amorphous InGaZnO4 generated with a cooling rate of 270 K/ps, O atom (bonded to 2 In and 2 Zn; 3.41 Å from the defect) at interstitial H (charge +1; as a hydroxyl; nearest metals Zn at 2.5 Å, In at 2.8 Å, In at 2.8 Å, Ga at 3.0 Å and In at 3.1 Å) by r²SCAN (remark: not checked against measurements; a learned potential made the glass; without the cell's charged background, about 0.2 eV higher per unit of positive charge; with the core hole its sign may differ) -> initial-state contribution to the O 1s binding energy shift from the average over O atoms in the defect-free film -0.18 eV, change in the atom's initial-state O 1s binding energy on introducing the defect 0.08 eV
amorphous In-Ga oxide (In:Ga = 3:1), O atom (bonded to 2 In and 1 Ga; 2.46 Å from the defect) at interstitial H (charge -1; as H on metal; nearest metals Ga at 1.5 Å, Ga at 3.0 Å, In at 3.0 Å, Ga at 3.1 Å and Ga at 3.2 Å) by r²SCAN (remark: not checked against measurements; a learned potential made the glass; usually not the lowest form at this charge; without the cell's charged background, about 0.2 eV higher per unit of positive charge; with the core hole its sign may differ) -> initial-state contribution to the O 1s binding energy shift from the average over O atoms in the defect-free film -0.15 eV, change in the atom's initial-state O 1s binding energy on introducing the defect -0.06 eV
non-crystalline In2O3, O atom (of a hydroxyl; neighbours In at 2.20 Å (which has 5 O), In at 2.21 Å (5 O), In at 2.62 Å (6 O); H at 0.995 Å; 1.0 Å from the defect) at interstitial H (charge +1; as a hydroxyl; nearest metals In at 2.6 Å, In at 2.7 Å, In at 2.8 Å, In at 2.9 Å and In at 3.1 Å) by r²SCAN (remark: not checked against measurements; a learned potential made the glass; without the cell's charged background, about 0.2 eV higher per unit of positive charge; with the core hole its sign may differ) -> initial-state contribution to the O 1s binding energy shift from the average over O atoms in the defect-free film 0.89 eV, change in the atom's initial-state O 1s binding energy on introducing the defect 1.56 eV
amorphous In-Ga-Zn oxide (In:Ga:Zn = 5:1:6), O atom (bonded to 3 In and 1 Zn; to 2 In and 2 Zn without the defect; 2.06 Å from the defect) at an O vacancy holding one H (charge -1; as H on metal; the missing O was bonded to 1 In, 1 Ga and 1 Zn; nearest metals Ga at 1.6 Å, In at 2.2 Å, Zn at 2.9 Å, In at 3.3 Å and In at 3.5 Å) by r²SCAN (remark: not checked against measurements; a learned potential made the glass; it may ionize in a larger cell; metals trap two of the electrons, and in HSE06 such forms are almost never as stable as charge +1; without the cell's charged background, about 0.2 eV higher per unit of positive charge; with the core hole its sign may differ) -> initial-state contribution to the O 1s binding energy shift from the average over O atoms in the defect-free film -0.33 eV, change in the atom's initial-state O 1s binding energy on introducing the defect -0.22 eV
non-crystalline In–Ga–Zn oxide with [In]:[Ga]:[Zn] = 1:4:1, interstitial H (charge +1) by r²SCAN (remark: not checked against measurements; a learned potential made the glass; without the cell's charged background, about 0.2 eV higher per unit of positive charge; with the core hole its sign may differ; some sites include a lasting rearrangement of the glass) -> O 1s core-level shift ΔEB in the initial-state approximation, averaged over O within 4 Å of the defect excluding hydroxyl groups and referenced to those atoms without the defect (mean value for 8 sites) 0.14 eV, lowest of 8 per-site averages of the initial-state O 1s XPS binding energy shift for non-hydroxyl oxygen within 4 Å of the defect, with respect to the same atoms in its absence 0.06 eV, initial-state chemical shift of the O 1s binding energy (average for O up to 4 Å from the defect, OH groups excluded, relative to their own defect-free values, upper end of the range over 8 sites) 0.20 eV
amorphous In-Ga-Zn oxide (In:Ga:Zn = 4:2:3), O atom (bonded to 1 In and 3 Zn; 3.49 Å from the defect) at interstitial H (charge +1; as a hydroxyl; nearest metals Ga at 2.3 Å, Zn at 2.4 Å, Ga at 2.8 Å, In at 3.1 Å and Zn at 3.2 Å) by r²SCAN (remark: not checked against measurements; a learned potential made the glass; without the cell's charged background, about 0.2 eV higher per unit of positive charge; with the core hole its sign may differ) -> initial-state contribution to the O 1s binding energy shift from the average over O atoms in the defect-free film 0.44 eV, change in the atom's initial-state O 1s binding energy on introducing the defect -0.03 eV
indium zinc oxide (amorphous, 2 In per 1 Zn), O atom (bonded to 1 In and 3 Zn; 3.23 Å from the defect) at an O vacancy (charge 0; the missing O was bonded to 2 In and 2 Zn; nearest metals In at 1.7 Å, Zn at 2.2 Å, In at 2.4 Å, Zn at 2.6 Å and Zn at 3.3 Å) by r²SCAN (remark: not checked against measurements; a learned potential made the glass; with the core hole its sign may differ) -> initial-state contribution to the O 1s binding energy shift from the average over O atoms in the defect-free film 0.01 eV, change in the atom's initial-state O 1s binding energy on introducing the defect -0.16 eV
non-crystalline In–Ga–Zn oxide with [In]:[Ga]:[Zn] = 3:1:2, O atom (bonded to 2 In, 1 Ga and 1 Zn; to 1 In, 1 Ga and 1 Zn without the defect; 3.10 Å from the defect) at an O vacancy (charge 0; the missing O was bonded to 2 In and 1 Ga; nearest metals In at 1.5 Å, In at 1.6 Å, Ga at 2.9 Å, Ga at 3.1 Å and In at 3.4 Å) by r²SCAN (remark: not checked against measurements; a learned potential made the glass; it may ionize in a larger cell; includes a lasting rearrangement of the glass; with the core hole its sign may differ) -> initial-state contribution to the O 1s binding energy shift from the average over O atoms in the defect-free film 0.06 eV, change in the atom's initial-state O 1s binding energy on introducing the defect 0.31 eV
indium gallium oxide (amorphous, 1 In per 1 Ga), O atom (bonded to 3 Ga; 3.92 Å from the defect) at interstitial H (charge -1; as H on metal; nearest metals Ga at 1.6 Å, Ga at 2.0 Å, Ga at 2.8 Å, In at 3.2 Å and In at 3.2 Å) by r²SCAN (remark: not checked against measurements; a learned potential made the glass; usually not the lowest form at this charge; without the cell's charged background, about 0.2 eV higher per unit of positive charge; with the core hole its sign may differ) -> initial-state contribution to the O 1s binding energy shift from the average over O atoms in the defect-free film 0.23 eV, change in the atom's initial-state O 1s binding energy on introducing the defect -0.25 eV
non-crystalline Ga2O3, O atom (bonded to 3 Ga; 3.58 Å from the defect) at an O vacancy (charge +2; the missing O was bonded to 3 Ga; nearest metals Ga at 1.7 Å, Ga at 2.0 Å, Ga at 2.0 Å, Ga at 3.0 Å and Ga at 3.5 Å) by r²SCAN (remark: not checked against measurements; a learned potential made the glass; includes a lasting rearrangement of the glass; without the cell's charged background, about 0.2 eV higher per unit of positive charge; with the core hole its sign may differ) -> initial-state contribution to the O 1s binding energy shift from the average over O atoms in the defect-free film 0.67 eV, change in the atom's initial-state O 1s binding energy on introducing the defect 0.72 eV
non-crystalline In–Ga–Zn oxide with [In]:[Ga]:[Zn] = 1:1:4, O atom (bonded to 1 In and 3 Zn; 3.17 Å from the defect) at an O vacancy holding one H (charge -1; as H on metal; the missing O was bonded to 1 In, 1 Ga and 2 Zn; nearest metals Zn at 1.6 Å, In at 1.6 Å, Zn at 2.1 Å, Zn at 2.4 Å and Ga at 2.9 Å) by r²SCAN (remark: not checked against measurements; a learned potential made the glass; it may ionize in a larger cell; metals trap two of the electrons, and in HSE06 such forms are almost never as stable as charge +1; without the cell's charged background, about 0.2 eV higher per unit of positive charge; with the core hole its sign may differ) -> initial-state contribution to the O 1s binding energy shift from the average over O atoms in the defect-free film -0.03 eV, change in the atom's initial-state O 1s binding energy on introducing the defect 0.13 eV
amorphous In-Ga-Zn oxide (In:Ga:Zn = 2:1:1), O atom (neighbours Zn at 1.95 Å (which has 4 O), Zn at 2.01 Å (4 O), In at 2.04 Å (4 O), Zn at 2.34 Å (5 O); 3.06 Å from the defect) at an O vacancy (charge 0; the missing O was bonded to 3 In and 1 Zn; nearest metals Zn at 1.7 Å, In at 2.1 Å, In at 2.1 Å, In at 2.6 Å and In at 3.5 Å) by r²SCAN (remark: not checked against measurements; a learned potential made the glass; with the core hole its sign may differ) -> initial-state contribution to the O 1s binding energy shift from the average over O atoms in the defect-free film 0.06 eV, change in the atom's initial-state O 1s binding energy on introducing the defect -0.44 eV
amorphous In-Ga-Zn oxide (In:Ga:Zn = 2:3:1), O atom (bonded to 1 In and 2 Ga; 3.00 Å from the defect) at an O vacancy (charge +2; the missing O was bonded to 1 In, 1 Ga and 1 Zn; nearest metals In at 2.8 Å, Zn at 2.9 Å, Ga at 3.1 Å, In at 3.3 Å and Ga at 3.5 Å) by r²SCAN (remark: not checked against measurements; a learned potential made the glass; includes a lasting rearrangement of the glass; without the cell's charged background, about 0.2 eV higher per unit of positive charge; with the core hole its sign may differ) -> initial-state contribution to the O 1s binding energy shift from the average over O atoms in the defect-free film 0.39 eV, change in the atom's initial-state O 1s binding energy on introducing the defect 0.09 eV
non-crystalline In–Ga–Zn oxide with [In]:[Ga]:[Zn] = 1:1:2, O atom (bonded to 1 In, 1 Ga and 2 Zn; 3.86 Å from the defect) at an O vacancy holding two H (charge +2; as one H on metal and a hydroxyl; the missing O was bonded to 1 In and 3 Zn; nearest metals Zn at 2.0 Å, Zn at 2.0 Å, In at 2.1 Å, Zn at 2.4 Å and Zn at 3.6 Å) by r²SCAN (remark: not checked against measurements; a learned potential made the glass; without the cell's charged background, about 0.2 eV higher per unit of positive charge; with the core hole its sign may differ) -> initial-state contribution to the O 1s binding energy shift from the average over O atoms in the defect-free film -0.03 eV, change in the atom's initial-state O 1s binding energy on introducing the defect 0.09 eV
amorphous In-Ga-Zn oxide (In:Ga:Zn = 1:3:2), O atom (bonded to 2 Ga and 1 Zn; 3.59 Å from the defect) at an O vacancy (charge +2; the missing O was bonded to 1 In, 1 Ga and 1 Zn; nearest metals In at 2.2 Å, Ga at 2.5 Å, Zn at 2.7 Å, Zn at 3.0 Å and Ga at 3.8 Å) by r²SCAN (remark: not checked against measurements; a learned potential made the glass; includes a lasting rearrangement of the glass; without the cell's charged background, about 0.2 eV higher per unit of positive charge; with the core hole its sign may differ) -> initial-state contribution to the O 1s binding energy shift from the average over O atoms in the defect-free film -0.07 eV, change in the atom's initial-state O 1s binding energy on introducing the defect -0.27 eV
non-crystalline In–Ga–Zn oxide with [In]:[Ga]:[Zn] = 1:3:6, O atom (of a hydroxyl; neighbours Zn at 2.02 Å (which has 4 O), In at 2.20 Å (6 O), In at 2.26 Å (6 O); H at 1.002 Å; 1.0 Å from the defect) at interstitial H (charge -1; as a hydroxyl; nearest metals Zn at 2.4 Å, Zn at 2.7 Å, In at 2.7 Å, In at 2.7 Å and In at 2.8 Å) by r²SCAN (remark: not checked against measurements; a learned potential made the glass; metals trap two of the electrons, and in HSE06 such forms are almost never as stable as charge +1; includes a lasting rearrangement of the glass; without the cell's charged background, about 0.2 eV higher per unit of positive charge; with the core hole its sign may differ) -> initial-state contribution to the O 1s binding energy shift from the average over O atoms in the defect-free film 0.23 eV, change in the atom's initial-state O 1s binding energy on introducing the defect 0.57 eV
non-crystalline In–Ga–Zn oxide with [In]:[Ga]:[Zn] = 1:2:1, O atom (bonded to 1 In, 1 Ga and 2 Zn; 2.28 Å from the defect) at an O vacancy holding two H (charge +2; as one H on metal and a hydroxyl; the missing O was bonded to 1 Ga and 3 Zn; nearest metals Zn at 1.8 Å, Zn at 1.9 Å, Zn at 2.1 Å, Ga at 2.4 Å and In at 3.4 Å) by r²SCAN (remark: not checked against measurements; a learned potential made the glass; without the cell's charged background, about 0.2 eV higher per unit of positive charge; with the core hole its sign may differ) -> initial-state contribution to the O 1s binding energy shift from the average over O atoms in the defect-free film 0.28 eV, change in the atom's initial-state O 1s binding energy on introducing the defect 1.15 eV